SnCuAu4Mg2 [#166], Mg_Sn^0, 32 atoms per supercell; r2SCAN; average outward displacement of the defect's nearest neighbors: -0.049 Å; maximum atomic displacement in the host lattice: 0.152 Å
Cu4YP2 (001) [#136], 3.7 Å thin film; r2SCAN+SOC; work function φ: 3.6 eV
Ni4PtFe4Mn (110) [#99], 7.2 Å thin film; BEEF-vdW; work function φ: 4.8 eV
Zr2HfB6 [#162], V_Zr^0, 27-atom simulation cell, with respect to the elemental phases; r2SCAN+SOC (remark: doubtful: it includes the strain energy of another functional's geometry); defect formation energy: 5.7 eV